crystal & system & theory & remark & result \\
\hline
amorphous Ta2O5 with 4.7 OH per nm² & reaction O-H* + RuCpEt(CO)2 → O-Ru(C5H5)(CO)2* + C2H6 (RuCpEt(CO)2 = dicarbonyl(cyclopentadienyl)(ethyl)ruthenium), 1.27 nm² cell, gas at 10 Pa & transition-state theory on rev-vdW-DF2//r²SCAN+rVV10 & this method missed its lab check on sticking probabilities; one patch of a glass that a learned potential made; the slab has a lower form & log10 of the net rate per site in s⁻¹, ignoring competing reactions (150 °C) -2.4; log10 of the net rate per site in s⁻¹, ignoring competing reactions (250 °C) -2.3; log10 of the net rate per site in s⁻¹, ignoring competing reactions (350 °C) -2.2; log10 of the net rate per site in s⁻¹, ignoring competing reactions (450 °C) -2.1 \\
bare tungsten(110) & reaction MoO2Cl2 → MoO2Cl* + Cl* at a full inhibitor layer of butylphosphonic acid (bound by BuPO3H2 → PC4H10O3* + ½ H2; 5.4 per nm²), less one molecule per cell,, lateral cell area 1.48 nm², under 10 Pa of gas & transition-state theory on rev-vdW-DF2//r²SCAN+rVV10 & not checked against measurements; from a constrained structure, not a true saddle; other bonds change too; the adsorbed precursor is ionized, so this holds only at about one per cell; the inhibitors move aside, over an unknown barrier; the reference layer relaxed to a lower form; the top may be a constrained point on the way into the layer; with estimated vibrations & log10 of the net rate per site in s⁻¹, ignoring competing reactions (250 °C) 0.1; log10 of the net rate per site in s⁻¹, ignoring competing reactions (400 °C) -0.1; log10 of the net rate per site in s⁻¹, ignoring competing reactions (550 °C) -1.6 \\
amorphous HfO2 with 6.7 OH per nm² & reaction O-H* + HfCp(NMe2)3 → O-Hf(C5H5)(NMe2)2* + HNMe2 (HfCp(NMe2)3 = (cyclopentadienyl)tris(dimethylamido)hafnium) at a full inhibitor layer of trimethoxy(propyl)silane (bound by Si(nPr)(OMe)3 + H* → SiC5H13O2* + CH4O; 2.5 per nm²), 1.19 nm² cell, gas at 10 Pa & transition-state theory on HSE06-D3(BJ)//r²SCAN+rVV10 & not checked against measurements; from a constrained structure, not a true saddle; one patch of a glass that a learned potential made; the final products' energy is unknown; with estimated vibrations & log10 of the net rate per site in s⁻¹, ignoring competing reactions (150 °C) -50.2; log10 of the net rate per site in s⁻¹, ignoring competing reactions (250 °C) -42.0; log10 of the net rate per site in s⁻¹, ignoring competing reactions (350 °C) -36.4 \\
SiOCH, modeled as methylated amorphous SiO2 with 2.8 Si-CH3 and 1.4 OH per nm² & reaction O-H* + Hf(MeCp)2Me2 → O-Hf(MeCp)2Me* + CH4 (Hf(MeCp)2Me2 = dimethylbis(methylcyclopentadienyl)hafnium), lateral cell area 1.45 nm², under 10 Pa of gas & transition-state theory on r²SCAN+rVV10 & this method missed its lab check on sticking probabilities; one patch of a glass that a learned potential made; the slab may have a lower form & log10 of the net rate per site in s⁻¹, ignoring competing reactions (150 °C) 1.7; log10 of the net rate per site in s⁻¹, ignoring competing reactions (250 °C) 0.8; log10 of the net rate per site in s⁻¹, ignoring competing reactions (350 °C) 0.3; log10 of the net rate per site in s⁻¹, ignoring competing reactions (450 °C) -0.1 \\
bare Ru(0001) & reaction Hf(NEtMe)4 → Hf(NEtMe)3* + NEtMe* (Hf(NEtMe)4 = tetrakis(ethylmethylamido)hafnium) at a full inhibitor layer of 3-hexyne (bound by hexyne → C6H9* + ½ H2; 3.2 per nm²), less one molecule per cell,, 1.57 nm² cell, gas at 10 Pa & transition-state theory on optB88-vdW//r²SCAN+rVV10 & not checked against measurements; a structure isn't fully relaxed; from a constrained structure, not a true saddle; the final products' energy is unknown; with estimated vibrations & log10 of the net rate per site in s⁻¹, ignoring competing reactions (150 °C) -25.7; log10 of the net rate per site in s⁻¹, ignoring competing reactions (250 °C) -22.1; log10 of the net rate per site in s⁻¹, ignoring competing reactions (350 °C) -19.6 \\
a-Al2O3 with a surface OH coverage of 7.2 per nm² & reaction O-H* + MoOF4 → O-MoOF3* + HF at a full inhibitor layer of aniline (bound by aniline + OH* → C6H6N* + H2O; 4.5 per nm²), less one molecule per cell,, lateral cell area 1.11 nm², under 10 Pa of gas & transition-state theory on r²SCAN+rVV10 & not checked against measurements; a higher saddle may lie on the way; one patch of a glass that a learned potential made; other bonds change too; the slab has a lower form; with estimated vibrations & log10 of the net rate per site in s⁻¹, ignoring competing reactions (250 °C) -3.3; log10 of the net rate per site in s⁻¹, ignoring competing reactions (400 °C) -2.8; log10 of the net rate per site in s⁻¹, ignoring competing reactions (550 °C) -2.4 \\
amorphous Si3N4 surface with 4.3 NH2 nm⁻² and 4.3 NH nm⁻² & reaction N-H* + Ru(dmpd)2 → N-Ru(dmpd)* + Hdmpd (Ru(dmpd)2 = bis(2,4-dimethylpentadienyl)ruthenium) at a full inhibitor layer of acetic acid (bound by AcOH + NH2* → C2H3O2* + NH3; 4.3 per nm²), lateral cell area 1.16 nm², under 10 Pa of gas & transition-state theory on rev-vdW-DF2//r²SCAN+rVV10 & not checked against measurements; a higher saddle may lie on the way; a spectator ligand has slipped on or left its metal; its edge-sharing tetrahedra may be unusually reactive; one patch of a glass that a learned potential made; the slab has a lower form; with estimated vibrations & log10 of the net rate per site in s⁻¹, ignoring competing reactions (150 °C) -36.0; log10 of the net rate per site in s⁻¹, ignoring competing reactions (250 °C) -29.6; log10 of the net rate per site in s⁻¹, ignoring competing reactions (350 °C) -25.1 \\
bare TiN(100) surface & reaction [C4H7O]* + Mo(cht)(CO)3 → [C4H7O]Mo(cht)(CO)2* + CO (Mo(cht)(CO)3 = tricarbonyl(cycloheptatriene)molybdenum) at a full inhibitor layer of butanal (bound by butanal → C4H7O* + ½ H2; 5.6 per nm²), lateral cell area 1.78 nm², under 10 Pa of gas & transition-state theory on rev-vdW-DF2//r²SCAN+rVV10 & not checked against measurements; a spectator ligand has slipped on or left its metal; its electronic state is in doubt; with estimated vibrations & log10 of the net rate per site in s⁻¹, ignoring competing reactions (150 °C) -36.5; log10 of the net rate per site in s⁻¹, ignoring competing reactions (250 °C) -30.2; log10 of the net rate per site in s⁻¹, ignoring competing reactions (350 °C) -25.8 \\
bare molybdenum(110) & reaction Ru(tmm)(CO)3 → C7H5O3Ru* + H* (by C-H scission; Ru(tmm)(CO)3 = tricarbonyl(trimethylenemethane)ruthenium) at a full inhibitor layer of pyridine (bound by pyridine → C5H4N* + ½ H2; 4.6 per nm²), less one molecule per cell,, lateral cell area 1.54 nm², under 10 Pa of gas & transition-state theory on optB88-vdW//r²SCAN+rVV10 & not checked against measurements; assumes that the H is carried off; the inhibitors move aside, over an unknown barrier; with estimated vibrations & log10 of the net rate per site in s⁻¹, ignoring competing reactions (150 °C) -7.3; log10 of the net rate per site in s⁻¹, ignoring competing reactions (250 °C) -6.5; log10 of the net rate per site in s⁻¹, ignoring competing reactions (350 °C) -5.9 \\